Calculated properties

According to harmonic transition-state theory on optB88-vdW//rev-vdW-DF2, the dissociation of adsorbed RuO into adsorbed Ru and O on Ru(10-11) (remark: the same calculation in rev-vdW-DF2 missed its lab check on barriers) has a log₁₀ of the forward rate constant kf (s⁻¹) at 200 °C of 10.8, a log₁₀ of the forward rate constant kf (s⁻¹) at 300 °C of 11.2, a log₁₀ of the forward rate constant kf (s⁻¹) at 400 °C of 11.5 and a log10 of the site-normalized backward rate constant in s⁻¹ at unit coverages, 300 °C of 8.3.